DFT-PBEsol predicts that the band of the rock of CH3 bonded to N (the 3rd highest in wavenumber of 3 such; 2 modes per cell) at the reacting site after the step SiMe3(NMe2) → SiMe3* + NMe2* on bare β-Ga2O3(010) (1.4 nm² cell) (remark: such values missed their lab check in r2SCAN+rVV10; the product may have lower forms) has an intensity-weighted centroid of the harmonic frequencies of 1102 1/cm.
PBEsol on rescaled r2SCAN geometries gives HfSi₂ in #63 a bulk electronic density of states at E_F of 0.227 states/(eV atom).
rev-vdW-DF2 gives an ordered monolayer of the carboxylic acid C5H10O2 (R-COOH → RCOO* + H*, R = butyl, H* on a surface anion) on bare RuO2(110) (5.1 molecules per nm², 2 per cell) (remark: this kind of calculation missed its lab check; r2SCAN+rVV10's magnetism here may be an artefact; such changes were mostly too negative; not every molecule is bonded to the surface; protons moved, so the layer isn't quite the equation's product; without spin, though the layer may be magnetic) a ΔWF upon coating of -1.36 eV.
hybrid DFT (HSE06) gives the (P_Si–La_Zr) defect complex in zircon-type ZrSiO₄ (lowest-energy configuration for each charge state) (remark: its two charges lie on unlike sites or axes; not checked against measurements) a Fermi level above E_V at which the stable charge state changes between 0 and -2, for a hydrostatic volume change of -1.5% of 5.937 eV, a Fermi level above E_V at which the stable charge state changes between 0 and -2, for a hydrostatic volume change of +1.5% of 5.784 eV, a CTL (0/-2) referenced to the valence band edge, -2% in-plane biaxial strain on (001) of 5.863 eV, a CTL (0/-2) referenced to the valence band edge, +2% in-plane biaxial strain on (001) of 5.856 eV, a (0/-2) charge transition level above the VBM at -1% strain under uniaxial stress along [100], most favorable defect orientation of 5.864 eV and a (0/-2) charge transition level above the VBM at +1% strain under uniaxial stress along [100], most favorable defect orientation of 5.861 eV.
rev-vdW-DF2 predicts that Rh(Me-amd)(CO)2 adsorbed on Rh(111) precovered with 7.6 CO per nm² (1.57 nm² cell, Me-amd: N,N'-dimethylacetamidinate) has a shortest adsorbate-surface Rh-Rh bond length of 2.56 Å, a shortest N–Rh bond length between adsorbate and surface of 2.08 Å, a shortest C–Rh bond length between adsorbate and surface of 1.96 Å, a longest C–N bond in the adsorbed species of 1.48 Å, a longest Rh–C bond in the adsorbed species of 2.45 Å and a d(C–C) in the adsorbate of 1.50 Å.
B3LYP-D4/C-PCM predicts that the third transition state in the aqueous cleavage of the Si-O bond of SiF3-OSi(OH)3 (a cluster model of SiO2) by water (helped by F⁻) (3 further explicit waters, etchant at 1 mol/L, associative path; at this point: H transfer) has a length of the Si–O bond to the leaving group of 1.835 Å and an abs(ν_imag) of 546 1/cm.
r2SCAN on HSE06 geometries predicts that the (Y_Al–Sc_Al) defect complex in AlN (charge -1, spin 1/2, about C1 symmetry, nucleus: Al with 4 N at 1.85 to 1.90 Å, 3.16 Å from the atom with the most spin) (remark: the isotropic part lacks core polarization) has an isotropic hyperfine parameter a for ²⁷Al of 25.9 MHz and an axial part b of the aluminum-27 hyperfine interaction (A∥ = A_iso + 2b) of 0.94 MHz.
dielectric-dependent r2SCAN hybrid on r2SCAN geometries predicts that substitutional S on the Si site at the 30° Shockley partial dislocation in Si in #227 (Burgers vector 1/6⟨112⟩, line along ⟨110⟩, glide plane (111), core structure: glide set, with its core atoms paired along the line, one defect per 15.4 Å of line) (remark: the same calculation in r2SCAN missed its lab check) has a segregation energy from the bulk (charge state +1) to the dislocation core (charge state 0), Fermi level at mid-gap, sign chosen so that positive means attraction of 1.12 eV.
BEEF-vdW + harmonic transition-state theory on rescaled rev-vdW-DF2 geometries and vibrations predicts that inward P diffusion at the C54 TiSi₂(131) surface with Si/Ti termination (cell axes ordered a < b < c, 1.4 P/nm², surface → subsurface (0–2.15 Å), most stable sites) (remark: not checked against measurements; the saddle leads to a state with a displaced host atom) has a log₁₀ k (T = 200 °C, k in s⁻¹) of -31.1, a log₁₀ k (T = 300 °C, k in s⁻¹) of -23.5 and a log₁₀ k (T = 400 °C, k in s⁻¹) of -18.2.
r2SCAN ΔSCF on HSE06 geometries predicts that an O atom (bonded to 1 N at 1.54 Å and 2 Al at 1.77 to 1.84 Å; bonded to the added N; 5.1 Å into the amorphous Al2O3 from the interface) at an O vacancy with added N (charge +1; 5.3 Å into the amorphous Al2O3 from the interface) in a stack of a-Al₂O₃ on a-InGaZn₄O₇ (remark: atoms' shifts narrowly missed their lab check; one small model of the interface) has an O 1s binding energy shift relative to the average inside the defect-free amorphous Al₂O₃ of 1.87 eV.
transition-state theory on RPBE//r2SCAN+rVV10 predicts that the ligand transfer F* + SiHCl(CH3)2 → Cl* + SiHF(CH3)2, which hands Cl to a top Ga atom (originally bonded to 5 F) on amorphous GaF3 (1.39 nm² cell) (remark: r2SCAN+rVV10 missed its lab check on barriers; one site of one small amorphous model) has a base-10 logarithm of the forward rate per unoccupied site in s⁻¹, from the gas at 1 Torr, 150 °C of -6.6, a base-10 logarithm of the forward rate per unoccupied site in s⁻¹, from the gas at 1 Torr, 250 °C of -5.2 and a base-10 logarithm of the forward rate per unoccupied site in s⁻¹, from the gas at 1 Torr, 350 °C of -4.3.
rev-vdW-DF2 gives the transition state for inward diffusion of C at NiSi(010) with mixed Ni/Si termination (b < a < c setting, 1.7 C/nm², between the best surface site and the best site within 2.15 Å of the surface) (remark: the saddle leads to a state with a displaced host atom) a maximum host-atom displacement of 1.27 Å and a host-lattice distortion energy E_dist of 1.01 eV.
DFT (r2SCAN) predicts that an O atom (bonded to 1 In, 1 Ga and 2 Zn; 2.99 Å from the defect) at an O vacancy with one H 3.6 Å away (charge -1; as H on metal; the missing O was bonded to 2 In and 1 Zn; the metals nearest to the vacant site are In at 1.6 Å, In at 2.1 Å, In at 2.2 Å, Zn at 2.6 Å and Zn at 3.1 Å) in amorphous indium gallium zinc oxide with an atomic ratio of In:Ga:Zn = 3:1:1 (remark: such values missed their lab check; a learned potential made the glass; it may ionize in a larger cell; metals trap two of the electrons, and in HSE06 such forms are almost never as stable as charge +1) has a ¹⁷O NMR quadrupolar coupling parameter C_Q of 1.62 MHz and a quadrupole asymmetry parameter η of 0.38.
HSE06 on r2SCAN geometries gives an O atom (bonded to 3 In and 1 Ga; 2.59 Å from the defect) at an O vacancy (charge +2; the missing O was bonded to 1 In, 2 Ga and 1 Zn; nearest metals In at 2.3 Å, Ga at 2.3 Å, Ga at 2.4 Å, Zn at 2.9 Å and Ga at 3.0 Å) in amorphous indium gallium zinc oxide with an atomic ratio of In:Ga:Zn = 3:2:1 (remark: such values missed their lab check; a learned potential made the glass) a ¹⁷O NMR quadrupolar coupling parameter C_Q of -2.18 MHz.
ωB97X-D3(BJ) predicts that the gas-phase reaction Hf(MeCp)2(CH3)2 + SiH(NH2)3 → HfH(MeCp)(CH3)2 + Si(NH2)3(cyclo[C(CH3)CHCHCHCH]) (second reactant: a molecular model of a hydride on nitride; surface modeled: silicon nitride) (remark: another of the model's groups binds in the highest saddle, which may lie too low) has an activation entropy at 298 K and 1 bar relative to the separated reactants on the singlet surface of -214.2 J/(mol K) and a ZPVE term in the enthalpy barrier for the singlet channel with respect to infinitely separated reactants of 9.1 kJ/mol.
rev-vdW-DF2 gives the elementary step *N₂H₄ → 2 *NH₂ on Ir(111) in the presence of 2.9 preadsorbed CH₂CHCH₂ species per nm² (simulation cell of 1.03 nm² in the surface plane) (remark: not checked against measurements) an energy change of the surface reaction, each species adsorbed on its own of -1.22 eV.
harmonic transition-state theory on rev-vdW-DF2 predicts that the reaction cyclo[CH2CH2CH2CHCHCH]* → chd* + H* on Al/Ru-terminated RuAl(110) (chd: 1,3-cyclohexadiene) (remark: this method missed its lab check on barriers) has a log10 of the forward rate coefficient in s⁻¹ at 200 °C of 11.7, a log10 of the forward rate coefficient in s⁻¹ at 300 °C of 12.0, a log10 of the forward rate coefficient in s⁻¹ at 400 °C of 12.2 and a base-10 logarithm of the per-site reverse rate constant in s⁻¹ at 300 °C and unit coverages of 7.6.
HSE06 on r2SCAN geometries predicts that a Zn atom (with a share of the trapped electrons; neighbours O at 1.93, 2.05 and 2.25 Å; nearest metal Zn at 2.44 Å; 1.53 Å from the defect) at an O vacancy (charge 0; the missing O was bonded to 1 In and 3 Zn; nearest metals Zn at 1.5 Å, Zn at 2.0 Å, Zn at 2.4 Å, In at 2.5 Å and Zn at 3.1 Å) in amorphous oxide of In and Zn in the atomic ratio 1:5 (remark: such values missed their lab check; a learned potential made the glass; the sign means little, as η is near 1) has a nuclear quadrupole coupling constant C_Q of ⁶⁷Zn of 24.3 MHz and a quadrupole asymmetry parameter η of 0.99.
PBEsol ΔSCF on r2SCAN+rVV10 geometries predicts that a C atom (in C2H5Zn; bonded to 3 H and C) of the adsorbed product of the step O-H* + ZnEt2 → O-ZnEt* + C2H6 on monoclinic HfO₂(001) hydroxylated to 7.6 bridged OH groups/nm² (areal coverage of 0.95 per square nanometer) (remark: not checked against measurements; the product may have lower forms) has a carbon 1s binding-energy shift relative to gas-phase Zn(C2H5)2 C bonded to 3 H and C of -1.06 eV.
rev-vdW-DF2//r2SCAN+rVV10 predicts that the reaction O-WF5* + H2S → O-WF4(SH)* + HF (co-reactant's ligand exchange; following O-H* + WF6 → O-WF5* + HF; the grafted W is bonded to one O of the surface) on α-cristobalite SiO₂(101) surface with 4.9 single silanol groups/nm² (periodic cell with a 1.63 nm² cross section) (remark: r2SCAN+rVV10 missed its lab check on barriers; a higher saddle may lie on the way) has an intrinsic activation energy (adsorbed state to transition state) of 1.00 eV, an energy of the activated complex with the isolated reactants taken as zero of 0.61 eV, a transition-state energy relative to the adsorbed products of 0.46 eV and an effective activation barrier E_eff (maximum height of any state above any preceding state, desorption included) of 1.00 eV.
r2SCAN+rVV10 predicts that one Sr atom on free-standing monolayer 1T-TiS2 with one S vacancy in the upper face (where it lands from below) (remark: this method missed its lab check) has a z − z_mid, with z_mid the mid-plane of the sheet of -3.19 Å.
HISS gives C on N's site with added H near the interface of Al2O3 on GaN(0001) (1.5 Å from the Al₂O₃/Ga-face GaN(0001) interface (interface 1), on the GaN side) (remark: one site in one model; includes a wider rearrangement of the stack; its depth differs with its charge; the same calculation in HSE06 missed its lab check) a +4/0 CTL relative to the GaN VBM of 0.91 eV.
ωB97X-V gives the transition state for the insertion reaction RuCl₂(CO)₃ + SiF₂ → Ru(SiClF₂)Cl(CO)₃ in the gas phase (step 2 of 2 along the singlet reaction coordinate) a ruthenium–chlorine distance for the bond that the reaction cleaves of 3.04 Å, a MBO of the Ru–Cl bond that breaks in the reaction of 0.19, a Ru–Si separation for the bond created by the reaction of 2.31 Å, a Ru-Si Mayer bond order (bond formed by the reaction) of 0.88, a Si–Cl separation for the bond created by the reaction of 2.08 Å and a Si-Cl Mayer bond order (bond formed by the reaction) of 1.05.
r2SCAN+rVV10//rev-vdW-DF2 gives the reaction HfCp(NH)Cl3* → HfCp(NH)Cl2* + Cl* on Hf/N-terminated HfN(100) (remark: this method puts whole depositions too far uphill) an energy change of the surface reaction, each species adsorbed on its own of -0.02 eV.
DFT (r2SCAN) gives the Ir(111)/bcc Ta(110) CSL heterointerface containing Si (substitution at the most compressed Ir site, one solute atom every 0.77 nm², surface cells coinciding 6:5, rotation angle 19.5°, Ta strained 0.8%/-1.3%) (remark: not checked against measurements; an idealized interface, with no sites tried inside the Ta) a segregation energy relative to a substitutional site in bulk Ir (negative = favorable segregation) of -0.13 eV.
binary-encounter-Bethe (BEB) theory on G0W0 levels//ωB97X-D3(BJ) gives gaseous GeCl3(NMe2) (name: trichloro(dimethylamino)germane) (remark: this method missed its lab check) a peak electron-impact TICS of 21.2 Å².
PBEsol on rescaled r2SCAN geometries gives a freestanding nanowire (growth direction [110], diameter 1.36 nm) of Al₃Zr in #139 (D0_23, 48-atom axial repeat (Al₃₆Zr₁₂)) (remark: this method missed its lab check on elements' work functions) a workfunction ϕ of 4.00 eV.
hybrid DFT (HSE06) gives the (V_N–In_Ga) defect complex in GaN (lowest-energy configuration for each charge state) (remark: a charge isn't stable at this strain; not checked against measurements) a Fermi level above E_V at which the stable charge state changes between +2 and +1, for a hydrostatic volume change of -1.5% of -0.105 eV, a CTL (+2/+1) referenced to the valence band edge, -2% in-plane biaxial strain on (001) of -0.294 eV and a (+2/+1) charge transition level above the VBM at -1% strain under uniaxial stress along [100], most favorable defect orientation of -0.080 eV.
DFT-PBEsol gives Au migration by the vacancy mechanism in rock-salt TaC in Fm-3m (path: the lowest for long-range travel, on Ta's site, paired with a vacancy of Ta) (remark: a rival form or path lies close; not checked against measurements) an activation volume for migration (positive when the barrier increases with pressure) of 3.9 Å3, a lowest slope of migration energy vs. tensile biaxial strain in the (001) plane among hop orientations of -242 meV/%, a highest slope of migration energy vs. tensile biaxial strain in the (001) plane among hop orientations of -74 meV/%, a min. dE_m/dε over orientations (uniaxial stress ∥ [100], tensile ε > 0) of -117 meV/% and a highest change in migration barrier per unit tensile strain over all orientations, uniaxial stress along [100] of 28 meV/%.
r2SCAN+rVV10 gives the band of the Zn-O stretch of O bonded to Al and two Zn (2 modes per cell) at the reacting site after the step O-H* + O-AlCl2* → (O)2AlCl* + HCl (earlier: AlCl3 monomer binds at O-H and loses Cl as HCl) on amorphous InGaZnO4 with 6.9 OH per nm² (1.2 nm² cell) (remark: such values missed their lab check in r2SCAN+rVV10; one small patch, and a learned potential made the glass; other bonds also changed, which the equation doesn't show; the product may have lower forms) an intensity-weighted centroid of the harmonic frequencies of 508 1/cm and a harmonic wavenumber ν̃ of the deuterated analogue (D instead of H) of 499 1/cm.
DFT-PBEsol predicts that Al,H-codoped t-ZrO₂ (P42/nmc) with 6.25% Al on the cation sublattice and 3.12% H on the anion sublattice (no applied stress, one SQS realization with cell contents Zr₃₀Al₂O₆₂H₂) (remark: the same calculation in r2SCAN+rVV10 missed its lab check) has a mean static dielectric constant at fixed strain of 43.0, a minimum principal value of the static relative permittivity tensor at fixed strain of 19.5, an intermediate principal static dielectric constant (strain-clamped) of 43.2 and a greatest principal value of the static relative permittivity tensor at zero strain change of 66.2.
DFT (r2SCAN) predicts that Zn solute in Ta₂N in #162 (chemical potentials bounded by the elemental phases or spontaneous vacancy formation, competing compounds not considered) (remark: this method missed its lab check) has a Q (V_Ta mechanism, equilibrium, Ta-rich, from the most stable site) of 5.93 eV and a Q (V_Ta mechanism, equilibrium, N-rich, from the most stable site) of 4.39 eV.